rev-vdW-DF2 gives NH₂NH on acac-precovered Ru(0001) (2.5 acac/nm²) (1.59 nm² cell, acac: acetylacetonate) a minimum bond length from adsorbed-species nitrogen to surface ruthenium of 2.10 Å, a max. N-H bond length (adsorbate) of 1.04 Å and a N–N bond length in the adsorbate of 1.45 Å.